DFT results

Crystal, Case, Method, Remark, Shortest adsorbate-surface Ti-Ti bond length [angstrom], Shortest Ti–Al bond length between adsorbate and surface [angstrom], Shortest C–Al bond length between adsorbate and surface [angstrom], Shortest Cl–Al bond length between adsorbate and surface [angstrom], Internal Ti-C bond length of the adsorbate [angstrom], max. C-H bond length (adsorbate) [angstrom]
Ti(CH3)Cl3 adsorbed on Al-terminated γ-TiAl(110) precovered with 8.8 CH3 per nm², simulation cell of 1.37 nm² in the surface plane, rev-vdW-DF2, the surface itself rearranges; the layer has a lower arrangement that the search missed; the search may have missed a lower arrangement of the layer; may include a further rebuilding of the surface; the layer is metastable, 2.72, 2.77, 2.19, 2.38, 2.29, 1.11